Relaxed structures from a DFT study of these cases:
- an S vacancy with added F near the interface of amorphous HfO2 on monolayer WS2
- an S vacancy near the interface of amorphous HfO2 on monolayer WS2

They can include metastable forms and reference structures, such as a clean host or a free molecule. Learned potentials proposed many of the starting structures, and made any amorphous part.

A periodic cell (FH8Hf46O96S31W16, charge -1), relaxed in HSE06+D3(BJ):
198
Lattice="12.6808 0 0 0 10.9819 0 0 0 19.6542" pbc="T T T"
S 3.931 1.262 1.383
S 2.348 3.994 1.445
S 2.328 9.535 1.442
S 0.757 1.235 1.482
S 7.103 1.251 1.525
S 5.509 4.008 1.466
S 11.839 4.003 1.508
S 0.75 6.752 1.462
S 3.936 6.761 1.468
S 7.114 6.787 1.545
S 10.256 6.767 1.539
S 5.526 9.542 1.501
S 11.823 9.532 1.508
S 10.259 1.271 1.593
S 8.69 4.021 1.554
S 8.657 9.547 1.586
W 2.403 0.386 2.98
W 5.434 0.402 3.008
W 3.925 3.029 2.957
W 0.785 3.079 3.024
W 2.352 5.831 3.001
W 5.498 5.839 3.037
W 11.871 5.846 3.048
W 0.757 8.589 3.007
W 3.915 8.617 3.007
W 11.882 0.35 3.092
W 8.661 0.37 3.137
W 7.067 3.092 3.058
W 10.279 3.116 3.105
W 8.673 5.856 3.096
W 7.065 8.608 3.092
W 10.27 8.598 3.083
S 2.394 3.957 4.541
S 2.348 9.541 4.533
S 0.872 1.27 4.581
S 6.976 1.286 4.626
S 5.439 3.957 4.563
S 8.652 4.018 4.635
S 11.91 4.029 4.603
S 0.802 6.756 4.566
S 3.909 6.774 4.559
S 7.051 6.76 4.62
S 10.289 6.756 4.625
S 8.661 9.485 4.638
S 11.89 9.481 4.596
S 5.429 9.578 4.59
S 10.297 1.287 4.661
F 3.515 0.475 6.058
H 9.03 10.13 6.708
H 11.327 7.574 7.017
H 9.088 3.455 7.154
O 12.045 10.73 7.207
O 12.183 2.604 7.327
O 2.823 2.564 7.436
O 12.226 7.623 7.35
O 9.31 10.765 7.369
Hf 10.846 1.231 7.519
H 6.407 5.479 7.511
O 1.632 4.897 7.647
O 6.9 6.312 7.588
O 3.762 6.562 7.744
O 9.04 2.849 7.906
O 5.495 3.927 7.864
O 2.068 9.797 7.89
O 4.507 9.766 7.857
Hf 3.302 0.627 8.005
O 5.367 1.134 8.231
Hf 3.676 4.614 8.309
O 11.106 5.061 8.326
Hf 1.122 2.982 8.411
Hf 0.162 9.393 8.371
O 7.714 9.007 8.514
Hf 0.188 5.937 8.571
Hf 3.393 8.246 8.614
Hf 6.767 2.64 8.678
Hf 6.13 10.252 8.861
O 1.395 7.615 9.061
O 1.216 1.144 9.162
O 7.669 0.717 9.274
Hf 7.356 7.067 9.296
O 10.616 0.764 9.423
O 10.86 8.882 9.436
Hf 9.261 10.083 9.419
O 9.268 6.488 9.472
O 7.652 4.451 9.599
Hf 9.767 4.456 9.635
O 5.469 8.094 9.607
O 2.988 3.29 9.765
O 0.617 4.359 9.883
O 3.336 0.181 10.207
O 3.94 5.511 10.233
O 0.583 9.812 10.333
O 6.127 2.583 10.547
O 12.358 6.623 10.504
O 11.26 3.241 10.609
O 3.202 8.312 10.729
O 5.975 10.598 10.794
O 8.61 8.582 10.887
O 8.726 2.686 11.035
Hf 10.383 7.406 10.963
Hf 1.41 0.611 11.082
O 6.661 6.254 11.142
Hf 1.025 8.064 11.169
Hf 10.497 1.595 11.321
Hf 4.776 7.014 11.276
O 9.063 10.963 11.333
Hf 7.289 1.101 11.426
O 10.42 5.394 11.399
Hf 3.188 4.048 11.569
Hf 7.035 4.193 11.592
Hf 12.359 4.732 11.664
Hf 4.186 10.249 11.785
O 1.684 5.396 12.014
O 1.986 2.325 12.139
O 12.239 0.821 12.177
O 11.806 8.346 12.153
O 5.127 4.234 12.403
O 2.223 10.286 12.435
O 5.332 8.647 12.499
Hf 8.454 9.349 12.783
O 4.708 0.678 13.012
O 9.466 7.448 13.028
O 1.713 7.913 13.011
O 7.07 2.454 13.062
O 8.377 4.726 13.081
O 3.949 6.533 13.146
O 7.302 10.905 13.177
O 10 1.75 13.306
O 12.48 3.626 13.398
O 10.136 9.884 13.563
O 12.366 6.202 13.67
O 2.984 4.053 13.758
Hf 1.97 6.112 13.997
Hf 11.382 0.42 14.124
Hf 1.512 2.63 14.146
Hf 11.25 8.003 14.077
Hf 8.735 3.059 14.304
O 6.219 6.017 14.261
Hf 5.18 7.781 14.32
Hf 1.797 9.501 14.35
Hf 6.061 0.955 14.407
Hf 8.252 6.343 14.433
O 7.362 8.366 14.398
Hf 4.84 4.529 14.5
O 12.453 9.652 14.538
O 1.917 0.58 14.672
O 3.73 9.132 14.846
O 4.99 2.551 15.17
Hf 11.759 4.829 15.193
O 10.193 6.231 15.172
O 1.131 4.607 15.343
O 12.644 1.789 15.359
O 1.516 7.591 15.356
O 7.718 1.818 15.54
O 10.383 3.315 15.477
O 8.018 4.592 15.548
O 3.625 5.903 15.503
O 5.881 10.367 15.642
O 10.399 0.575 15.818
O 10.195 8.747 15.909
O 2.462 2.629 16.125
O 5.41 7.868 16.363
O 12.195 6.541 16.471
O 8.048 7.036 16.54
Hf 7.201 8.974 16.544
O 5.48 4.562 16.629
O 1.845 9.714 16.639
Hf 1.483 0.76 16.718
Hf 4.059 9.547 16.845
Hf 11.424 2.122 17.041
Hf 4.427 2.481 17.123
Hf 10.408 7.163 17.149
O 12.029 4.104 17.176
Hf 1.051 7.759 17.248
O 8.286 10.508 17.206
O 3.528 0.572 17.316
Hf 1.427 4.017 17.305
O 12.277 0.177 17.442
Hf 7.399 5.123 17.355
Hf 10.492 10.216 17.365
Hf 7.94 1.57 17.495
Hf 3.99 6.022 17.478
O 3.247 7.956 17.817
O 5.996 1.575 17.929
O 1.847 5.949 17.876
O 11.908 8.501 17.932
O 0.76 2.249 18.023
O 7.977 3.457 18.134
O 3.452 4.023 18.07
O 5.818 9.544 18.122
O 9.931 1.328 18.183
O 9.381 5.671 18.223
O 9.395 8.583 18.415
H 5.988 10.44 18.44
O 5.845 6.137 18.538
H 9.773 4.875 18.585
H 6.035 6.897 19.09
H 9.519 8.414 19.35

A periodic cell (FH8Hf46O96S31W16, charge -2, net moment 1 μB), relaxed in HSE06+D3(BJ):
198
Lattice="12.6808 0 0 0 10.9819 0 0 0 19.6542" pbc="T T T"
S 3.998 1.208 1.355
S 2.355 3.959 1.403
S 5.589 3.951 1.435
S 3.982 6.695 1.44
S 2.386 9.488 1.437
S 0.822 1.178 1.486
S 7.179 1.199 1.499
S 8.746 3.959 1.547
S 11.882 3.955 1.496
S 0.792 6.715 1.452
S 7.182 6.72 1.529
S 10.314 6.718 1.531
S 5.594 9.432 1.461
S 11.883 9.482 1.512
S 10.328 1.215 1.586
S 8.729 9.477 1.585
W 3.933 3.014 2.896
W 2.5 0.34 2.982
W 5.492 0.269 2.954
W 0.829 3.036 3.008
W 7.118 3.03 3.041
W 2.393 5.776 2.975
W 5.553 5.772 3.005
W 11.922 5.796 3.04
W 0.819 8.542 3.004
W 3.978 8.542 2.981
W 8.721 0.313 3.117
W 11.944 0.298 3.091
W 10.333 3.062 3.097
W 8.734 5.793 3.086
W 7.121 8.535 3.077
W 10.334 8.539 3.084
S 2.438 3.912 4.522
S 5.465 3.895 4.525
S 3.963 6.702 4.528
S 2.43 9.486 4.525
S 0.944 1.224 4.57
S 7.011 1.2 4.587
S 8.697 3.953 4.623
S 11.961 3.978 4.592
S 0.859 6.704 4.555
S 7.101 6.688 4.601
S 10.344 6.697 4.623
S 8.714 9.43 4.625
S 11.955 9.432 4.596
S 5.481 9.495 4.577
S 10.348 1.233 4.657
F 3.514 0.482 6.09
H 9.017 10.141 6.69
H 11.379 7.588 6.937
H 9.051 3.459 7.142
O 12.04 10.74 7.223
O 12.164 2.617 7.357
O 12.24 7.635 7.358
O 9.296 10.76 7.369
Hf 10.831 1.236 7.493
O 2.812 2.58 7.459
H 6.385 5.501 7.5
O 6.876 6.332 7.601
O 1.619 4.907 7.663
O 3.749 6.573 7.759
O 9.012 2.873 7.91
O 5.482 3.941 7.878
O 2.06 9.81 7.916
O 4.495 9.778 7.881
Hf 3.293 0.642 8.014
O 5.357 1.149 8.246
Hf 3.662 4.624 8.312
O 11.098 5.075 8.34
Hf 1.107 2.995 8.424
Hf 0.155 9.404 8.382
O 7.699 9.015 8.528
Hf 0.178 5.952 8.577
Hf 3.384 8.256 8.629
Hf 6.755 2.655 8.678
Hf 6.122 10.267 8.867
O 1.387 7.622 9.082
O 1.204 1.158 9.178
O 7.658 0.729 9.278
Hf 7.339 7.075 9.306
O 10.59 0.784 9.41
O 10.852 8.898 9.448
Hf 9.25 10.096 9.416
O 9.256 6.502 9.478
O 7.635 4.476 9.609
Hf 9.751 4.469 9.637
O 5.456 8.102 9.624
O 2.982 3.306 9.781
O 0.612 4.373 9.9
O 3.325 0.201 10.227
O 3.923 5.534 10.244
O 0.577 9.823 10.348
O 12.342 6.637 10.511
O 6.117 2.597 10.551
O 11.248 3.259 10.615
O 3.192 8.33 10.748
O 5.965 10.613 10.801
O 8.599 8.597 10.896
O 8.715 2.701 11.028
Hf 10.37 7.422 10.968
Hf 1.404 0.625 11.092
O 6.65 6.27 11.159
Hf 1.014 8.072 11.182
Hf 10.484 1.608 11.31
Hf 4.765 7.028 11.293
O 9.05 10.978 11.332
Hf 7.278 1.116 11.428
O 10.406 5.409 11.406
Hf 3.17 4.074 11.577
Hf 7.018 4.207 11.597
Hf 12.344 4.75 11.67
Hf 4.176 10.264 11.797
O 1.668 5.429 12.025
O 12.225 0.839 12.173
O 1.972 2.345 12.152
O 11.795 8.359 12.16
O 5.109 4.254 12.408
O 5.327 8.666 12.51
O 2.215 10.306 12.453
Hf 8.442 9.366 12.789
O 4.7 0.691 13.024
O 9.456 7.465 13.033
O 1.698 7.936 13.028
O 7.059 2.471 13.061
O 8.365 4.741 13.078
O 3.937 6.559 13.164
O 7.296 10.927 13.184
O 9.99 1.77 13.297
O 12.47 3.65 13.405
O 10.128 9.905 13.555
O 12.353 6.224 13.684
O 2.965 4.081 13.767
Hf 1.957 6.137 14.014
Hf 11.372 0.443 14.117
Hf 11.235 8.022 14.083
Hf 1.498 2.654 14.156
Hf 8.721 3.076 14.304
O 6.204 6.04 14.262
Hf 5.181 7.813 14.338
Hf 6.052 0.969 14.421
Hf 8.237 6.358 14.433
O 7.356 8.384 14.405
Hf 1.782 9.521 14.365
Hf 4.823 4.556 14.51
O 12.437 9.673 14.542
O 1.9 0.6 14.68
O 3.712 9.145 14.86
O 4.97 2.569 15.168
Hf 11.744 4.85 15.203
O 10.178 6.245 15.176
O 12.628 1.812 15.357
O 1.115 4.633 15.356
O 1.49 7.612 15.374
O 7.699 1.848 15.546
O 10.369 3.335 15.475
O 7.997 4.603 15.541
O 3.608 5.928 15.517
O 5.873 10.37 15.635
O 10.385 0.598 15.804
O 10.164 8.763 15.894
O 2.44 2.652 16.131
O 5.407 7.892 16.378
O 12.169 6.566 16.486
O 8.03 7.033 16.519
O 5.462 4.58 16.62
Hf 7.21 8.984 16.574
O 1.821 9.735 16.649
Hf 1.464 0.781 16.725
Hf 4.053 9.568 16.856
Hf 11.407 2.144 17.042
Hf 4.406 2.507 17.122
O 12.01 4.125 17.179
Hf 10.372 7.184 17.152
O 8.266 10.566 17.161
O 3.513 0.593 17.306
Hf 1.409 4.041 17.319
Hf 1.019 7.787 17.263
Hf 10.459 10.245 17.347
O 12.253 0.196 17.431
Hf 7.38 5.14 17.353
Hf 7.917 1.604 17.507
Hf 3.97 6.05 17.496
O 3.228 7.98 17.815
O 5.973 1.602 17.919
O 1.822 5.978 17.877
O 11.844 8.53 17.93
O 0.735 2.268 18.02
O 7.97 3.486 18.133
O 3.431 4.053 18.063
O 5.813 9.588 18.117
O 9.914 1.344 18.172
O 9.349 5.698 18.226
O 9.267 8.607 18.325
H 5.971 10.485 18.441
O 5.834 6.136 18.525
H 9.727 4.926 18.649
H 6.025 6.76 19.229
H 9.174 8.563 19.28

A periodic cell (FH8Hf46O96S31W16, charge -3), relaxed in HSE06+D3(BJ):
198
Lattice="12.6808 0 0 0 10.9819 0 0 0 19.6542" pbc="T T T"
S 3.885 1.225 1.3
S 2.276 3.952 1.366
S 5.56 4.004 1.375
S 0.693 6.71 1.415
S 3.905 6.692 1.382
S 2.275 9.441 1.367
S 0.715 1.18 1.461
S 7.043 1.198 1.536
S 8.686 3.985 1.534
S 11.806 3.952 1.487
S 10.229 6.738 1.526
S 7.114 6.768 1.524
S 5.504 9.494 1.472
S 11.777 9.495 1.501
S 10.219 1.232 1.592
S 8.631 9.512 1.593
W 3.965 3.052 2.81
W 2.434 0.234 2.909
W 2.313 5.776 2.92
W 3.875 8.526 2.931
W 5.258 0.297 3.006
W 0.767 3.03 2.982
W 7.04 3.093 3.019
W 5.48 5.793 2.97
W 11.84 5.8 3.022
W 0.728 8.534 2.972
W 8.621 0.339 3.13
W 11.849 0.308 3.074
W 10.256 3.077 3.097
W 8.659 5.813 3.08
W 7.025 8.57 3.078
W 10.241 8.554 3.082
S 2.423 3.902 4.444
S 0.9 1.19 4.515
S 5.399 3.925 4.512
S 0.789 6.697 4.519
S 3.871 6.699 4.481
S 2.35 9.453 4.506
S 6.876 1.242 4.577
S 8.621 3.977 4.62
S 11.909 3.979 4.574
S 7.011 6.708 4.584
S 10.271 6.709 4.618
S 11.876 9.439 4.577
S 5.343 9.489 4.577
S 8.617 9.453 4.63
S 10.269 1.251 4.667
F 3.474 0.47 6.118
H 9.008 10.141 6.682
H 11.461 7.595 6.864
H 9.044 3.452 7.13
O 12.073 10.745 7.235
O 12.178 2.616 7.382
O 12.28 7.637 7.364
O 9.329 10.729 7.372
Hf 10.848 1.231 7.461
O 2.846 2.599 7.477
H 6.412 5.506 7.485
O 6.905 6.331 7.613
O 1.638 4.909 7.674
O 3.773 6.566 7.774
O 9.019 2.879 7.911
O 5.51 3.941 7.895
O 2.085 9.805 7.945
O 4.514 9.782 7.901
Hf 3.311 0.647 8.028
O 5.38 1.149 8.256
Hf 3.684 4.614 8.312
Hf 1.128 2.999 8.427
O 11.125 5.075 8.352
Hf 0.18 9.404 8.386
O 7.72 9.01 8.541
Hf 0.201 5.955 8.582
Hf 3.408 8.252 8.635
Hf 6.782 2.653 8.676
Hf 6.145 10.266 8.875
O 1.413 7.618 9.1
O 1.245 1.161 9.183
O 7.682 0.722 9.282
Hf 7.365 7.069 9.314
O 10.599 0.791 9.394
Hf 9.277 10.091 9.412
O 9.283 6.499 9.488
O 10.881 8.896 9.462
O 7.661 4.478 9.621
Hf 9.776 4.464 9.641
O 5.482 8.097 9.632
O 3.01 3.306 9.796
O 0.638 4.372 9.909
O 3.353 0.205 10.249
O 3.947 5.533 10.255
O 0.602 9.825 10.357
O 12.368 6.636 10.522
O 6.148 2.592 10.556
O 11.274 3.257 10.623
O 3.219 8.332 10.757
O 5.989 10.61 10.811
O 8.625 8.592 10.904
O 8.744 2.695 11.028
Hf 10.396 7.419 10.976
Hf 1.436 0.625 11.099
O 6.675 6.266 11.171
Hf 1.039 8.075 11.191
Hf 10.512 1.599 11.301
Hf 4.791 7.027 11.298
O 9.078 10.972 11.334
Hf 7.308 1.112 11.431
O 10.432 5.405 11.413
Hf 3.196 4.077 11.587
Hf 7.044 4.202 11.603
Hf 12.37 4.749 11.676
Hf 4.202 10.26 11.812
O 1.691 5.428 12.037
O 12.251 0.837 12.171
O 1.999 2.345 12.164
O 11.821 8.357 12.17
O 5.136 4.244 12.416
O 5.355 8.662 12.519
O 2.239 10.304 12.463
Hf 8.468 9.362 12.794
O 4.726 0.683 13.041
O 9.485 7.461 13.039
O 1.727 7.935 13.037
O 7.09 2.466 13.066
O 8.396 4.735 13.08
O 3.962 6.552 13.166
O 7.324 10.923 13.189
O 10.018 1.767 13.294
O 12.499 3.653 13.415
O 10.154 9.903 13.559
O 12.382 6.227 13.697
O 2.991 4.083 13.778
Hf 1.984 6.137 14.025
Hf 11.398 0.443 14.118
Hf 11.261 8.021 14.094
Hf 1.524 2.656 14.167
Hf 8.751 3.071 14.308
O 6.234 6.034 14.258
Hf 5.206 7.803 14.345
Hf 6.084 0.965 14.433
Hf 8.266 6.353 14.436
O 7.384 8.378 14.408
Hf 1.809 9.52 14.377
Hf 4.85 4.555 14.518
O 12.463 9.673 14.545
O 1.927 0.6 14.686
O 3.742 9.144 14.866
O 4.994 2.564 15.168
Hf 11.774 4.851 15.215
O 10.207 6.243 15.182
O 12.653 1.811 15.358
O 1.145 4.636 15.371
O 1.512 7.613 15.384
O 10.399 3.333 15.476
O 8.024 4.599 15.538
O 3.644 5.94 15.522
O 7.731 1.843 15.551
O 5.905 10.368 15.649
O 10.413 0.593 15.804
O 10.184 8.759 15.899
O 2.463 2.653 16.139
O 5.442 7.89 16.375
O 12.194 6.565 16.501
O 8.062 7.023 16.518
O 5.49 4.575 16.613
Hf 7.248 8.971 16.586
Hf 1.493 0.78 16.73
O 1.85 9.735 16.652
Hf 4.091 9.571 16.862
Hf 11.436 2.141 17.048
Hf 4.433 2.51 17.126
O 12.037 4.123 17.185
Hf 10.398 7.184 17.164
O 8.294 10.563 17.157
O 3.544 0.592 17.299
Hf 1.436 4.042 17.338
Hf 1.047 7.79 17.277
O 12.283 0.192 17.425
Hf 7.412 5.132 17.356
Hf 10.486 10.246 17.358
Hf 7.94 1.595 17.518
Hf 4.001 6.054 17.511
O 3.256 7.983 17.804
O 5.998 1.613 17.909
O 1.851 5.984 17.877
O 11.865 8.537 17.927
O 0.758 2.264 18.016
O 8.013 3.478 18.12
O 3.461 4.059 18.059
O 5.854 9.545 18.125
O 9.945 1.33 18.169
O 9.374 5.694 18.222
O 9.282 8.607 18.328
O 5.872 6.133 18.509
H 6.019 10.397 18.545
H 9.744 4.95 18.701
H 6.067 6.665 19.288
H 9.163 8.576 19.282

A periodic cell (FH8Hf46O96S32W16, charge +2, net moment 1 μB), relaxed in r2SCAN+rVV10:
199
Lattice="12.6808 0 0 0 10.9819 0 0 0 19.6542" pbc="T T T"
S 1.469 1.432 1.525
S 4.616 1.437 1.541
S 7.78 1.432 1.498
S 10.978 1.433 1.512
S 6.192 4.181 1.522
S 9.386 4.164 1.504
S 12.572 4.166 1.517
S 1.475 6.912 1.529
S 7.779 6.921 1.508
S 10.973 6.909 1.485
S 3.057 9.674 1.538
S 6.203 9.673 1.547
S 9.388 9.681 1.498
S 12.576 9.666 1.489
S 3.045 4.177 1.565
S 4.61 6.933 1.566
W 9.377 0.518 3.049
W 9.375 6.005 3.045
W 10.979 8.751 3.035
W 3.036 0.521 3.106
W 6.208 0.522 3.091
W 12.555 0.505 3.067
W 1.457 3.251 3.106
W 4.629 3.26 3.108
W 7.792 3.267 3.054
W 10.973 3.265 3.07
W 3.043 6.007 3.119
W 6.21 6.009 3.087
W 12.551 6.002 3.067
W 1.461 8.745 3.076
W 4.628 8.755 3.112
W 7.802 8.756 3.069
S 1.434 1.416 4.639
S 7.81 1.443 4.61
S 10.949 1.422 4.615
S 6.233 4.18 4.642
S 9.38 4.184 4.617
S 12.541 4.183 4.638
S 1.443 6.92 4.649
S 7.811 6.926 4.625
S 10.951 6.921 4.588
S 12.549 9.649 4.602
S 9.402 9.662 4.599
S 4.631 1.428 4.663
S 3.046 4.169 4.675
S 4.643 6.92 4.668
S 3.033 9.662 4.653
S 6.234 9.671 4.652
H 8.207 0.142 7.111
F 6.484 0.691 7.113
O 2.396 1.983 7.207
H 9.087 3.4 7.196
H 11.074 7.361 7.171
O 12.018 2.584 7.304
O 11.819 10.6 7.255
O 9.113 10.855 7.338
H 6.294 5.424 7.436
O 12.011 7.46 7.383
O 6.701 6.302 7.539
Hf 10.714 1.174 7.63
O 1.564 4.754 7.603
O 3.604 6.612 7.599
O 5.302 3.831 7.75
O 4.22 9.879 7.83
O 8.962 2.772 7.927
O 1.798 9.703 7.915
Hf 0.98 2.871 8.347
Hf 3.576 4.713 8.271
Hf 2.841 0.449 8.364
O 10.961 4.968 8.351
Hf 12.538 9.223 8.429
O 7.52 9.005 8.484
Hf 6.625 2.595 8.629
Hf 0.062 5.801 8.588
Hf 3.209 8.205 8.619
O 4.874 1.227 8.651
Hf 5.941 10.247 8.782
O 1.253 7.484 9.05
O 7.474 0.685 9.349
O 0.942 1.095 9.292
Hf 7.165 7.082 9.255
O 10.636 8.809 9.415
Hf 9.054 10.058 9.442
O 10.49 0.661 9.514
O 7.453 4.319 9.521
O 9.05 6.399 9.458
O 5.239 8.083 9.527
O 2.91 3.188 9.555
Hf 9.577 4.378 9.641
O 0.533 4.242 9.902
O 3.671 5.526 10.144
O 3.052 0.158 10.349
O 0.387 9.677 10.357
O 5.917 2.528 10.503
O 12.14 6.532 10.457
O 11.085 3.16 10.603
O 3.01 8.268 10.747
O 5.706 10.562 10.739
O 8.386 8.523 10.858
O 6.45 6.192 11.042
Hf 10.159 7.324 10.974
O 8.517 2.645 11.067
Hf 1.083 0.501 11.226
Hf 0.837 7.916 11.191
Hf 4.576 6.96 11.29
Hf 7.034 1.038 11.444
Hf 10.255 1.554 11.382
Hf 2.902 3.97 11.447
O 10.216 5.313 11.408
O 8.84 10.906 11.36
Hf 6.803 4.138 11.554
Hf 12.157 4.652 11.667
Hf 3.991 10.173 11.862
O 1.481 5.406 11.961
O 1.732 2.291 12.088
O 11.591 8.248 12.151
O 11.991 0.735 12.264
O 4.844 4.233 12.279
O 5.196 8.582 12.48
O 2.014 10.222 12.501
Hf 8.225 9.28 12.785
O 4.502 0.626 13.04
O 8.141 4.671 13.046
O 9.238 7.373 13.004
O 1.473 7.865 13.045
O 6.803 2.425 13.059
O 3.723 6.535 13.129
O 7.071 10.843 13.191
O 9.765 1.672 13.357
O 12.257 3.551 13.39
O 12.154 6.12 13.637
O 9.913 9.804 13.576
O 2.753 4 13.684
Hf 1.766 6.053 13.995
Hf 11.029 7.915 14.089
Hf 11.135 0.334 14.199
Hf 1.291 2.577 14.159
O 5.985 5.939 14.203
Hf 8.492 3.012 14.3
Hf 4.99 7.732 14.338
Hf 4.614 4.442 14.445
Hf 8.015 6.273 14.408
O 7.148 8.305 14.411
Hf 1.578 9.435 14.399
Hf 5.856 0.883 14.462
O 12.217 9.554 14.605
O 1.674 0.532 14.688
O 3.542 9.108 14.842
O 9.953 6.154 15.148
O 4.751 2.492 15.159
Hf 11.529 4.766 15.176
O 0.909 4.551 15.332
O 12.407 1.751 15.391
O 1.383 7.515 15.389
O 10.143 3.265 15.496
O 7.772 4.519 15.537
O 3.418 5.807 15.474
O 7.484 1.776 15.553
O 5.687 10.307 15.711
O 10.135 0.536 15.875
O 9.857 8.714 15.931
O 2.235 2.586 16.134
O 11.95 6.599 16.352
O 5.218 7.79 16.371
O 7.816 6.921 16.501
O 5.257 4.492 16.634
Hf 7.065 8.891 16.594
Hf 1.249 0.714 16.742
O 1.622 9.663 16.661
Hf 3.876 9.505 16.861
Hf 11.186 2.097 17.073
Hf 4.204 2.457 17.124
Hf 10.131 7.098 17.121
O 11.793 4.111 17.181
Hf 0.799 7.729 17.243
O 8.043 10.518 17.244
O 3.314 0.526 17.334
Hf 1.195 3.984 17.305
Hf 7.159 5.068 17.348
Hf 3.776 5.985 17.446
Hf 10.223 10.171 17.412
O 12.038 0.117 17.457
Hf 7.718 1.558 17.519
O 3.051 7.908 17.832
O 1.586 5.927 17.862
O 5.777 1.577 17.963
O 0.51 2.222 18.048
O 11.575 8.435 17.977
O 3.216 3.999 18.085
O 7.796 3.442 18.187
O 5.632 9.4 18.18
O 9.716 1.287 18.257
O 9.141 5.661 18.276
O 8.923 8.482 18.306
O 5.636 6.132 18.548
H 5.843 10.276 18.538
H 9.519 4.83 18.588
H 5.787 7.034 18.863
H 8.779 8.211 19.217
